## Hf8O13 [R-3, #148]
DFT (PBE) results
remark: doubtful
directionally averaged hole effective mass (harmonic mean): 0.710 m_e

## orthorhombic perovskite sodium trifluorozincate, (001) in-plane biaxial strain of -1.5%
DFT (PBE) results
remark: doubtful
directionally averaged hole effective mass (harmonic mean): 1.644 m_e

## 6H-zinc(II) sulfide [P6_3mc, #186]
DFT (PBE) results
directionally averaged hole effective mass (harmonic mean): 0.398 m_e
measured: ZnS (phase not stated): hole mass = 0.57 m_e (weighted average)

## Mo2Se3Te [P-3m1], P-3m1 order with 24% unlike pairs
PBE+D3(BJ) results
remark: doubtful: the gap is so narrow that the bands may be inverted
directionally averaged hole effective mass (harmonic mean): 1.548 m_e

## ordered ZnGa0.5In1.5O4 [R-3m, #166]
DFT (PBEsol) results
remark: doubtful
directionally averaged hole effective mass (harmonic mean): 1.421 m_e

## AuAlTi2O6 [Pmm2, #25]
LAK results
remark: doubtful
directionally averaged hole effective mass (harmonic mean): 7.274 m_e

## ordered Sc0.4In0.4Ga0.2N [R3m, #160], (0001) in-plane biaxial strain of -0.75%
TPSS results
directionally averaged hole effective mass (harmonic mean): 0.448 m_e

## Sc2TaNbO8 [I-4]
r²SCAN+D3(BJ)-ATM results
directionally averaged hole effective mass (harmonic mean): 1.812 m_e

## diphosphorus triselenide (P2Se3), free-standing 2D crystal, in-plane uniaxial ε = +2%, ⊥ shortest lattice translation
DFT (PBE) results
remark: doubtful: it relaxed to a cell whose proportions differ from the given one's by over 8%
directionally averaged hole effective mass (harmonic mean): 3.003 m_e
E(ε) − E(0): 1.733 meV atom⁻¹
in-plane uniaxial stress (+ tensile, − compressive): 0.528 N/m

## ordered Na0.25Li1.75O [Cm, #8]
LAK results
remark: doubtful
directionally averaged hole effective mass (harmonic mean): 2.179 m_e

## Ga6P5As [R3, #146]
DFT (PBE) results
directionally averaged hole effective mass (harmonic mean): 0.211 m_e

## alpha-anhydrous magnesium sulfate, uniaxial ε_[010] = -2.25%, ε⊥ = 0
SCAN results
directionally averaged hole effective mass (harmonic mean): 2.029 m_e